With r2SCAN+rVV10, we obtain for AcFeN$_{2}$ (#152) a density of 8.24 g cm⁻³, an E$_{hull}$ (compound itself excluded from the hull) of -109 meV/atom and a cohesion energy of 5.58 eV atom⁻¹. With r²SCAN, we obtain for Nb$_{3}$Ga$_{2}$ (#127) a density of 8.29 g cm⁻³, an E$_{hull}$ (compound itself excluded from the hull) of -34 meV/atom, a cohesion energy of 5.43 eV atom⁻¹ and a density of states at the Fermi energy of 0.37 per eV per atom. With r²SCAN, we obtain for BaYCuS3 (Cmcm) a density of 4.61 g cm⁻³, an E$_{hull}$ (compound itself excluded from the hull) of -59 meV/atom and a cohesion energy of 5.14 eV atom⁻¹. With r2SCAN+rVV10, we obtain for Pd$_{2}$AgBi (#51) a density of 12.30 g cm⁻³, a cohesion energy of 3.80 eV atom⁻¹ and a density of states at the Fermi energy of 0.40 per eV per atom. With r2SCAN+U, we obtain for Sr12HgCo5Si12O42 (P1) a density of 4.18 g cm⁻³ and an E$_{hull}$ (compound itself excluded from the hull) of 14 meV/atom. With r2SCAN+rVV10, we obtain for Cr$_{8}$Ru (#139) a density of 7.45 g cm⁻³, an E$_{hull}$ (compound itself excluded from the hull) of 50 meV/atom, a cohesion energy of 4.02 eV atom⁻¹ and a density of states at the Fermi energy of 0.24 per eV per atom. With rev-vdW-DF2, we obtain for SrAcRh (Pmmn) a density of 6.51 g cm⁻³, an E$_{hull}$ (compound itself excluded from the hull) of 17 meV/atom and a density of states at the Fermi energy of 0.44 per eV per atom. With r2SCAN+rVV10, we obtain for W$_{2}$As$_{3}$ (#12) a density of 11.38 g cm⁻³, an E$_{hull}$ (compound itself excluded from the hull) of -32 meV/atom, a cohesion energy of 5.31 eV atom⁻¹ and a density of states at the Fermi energy of 0.34 per eV per atom.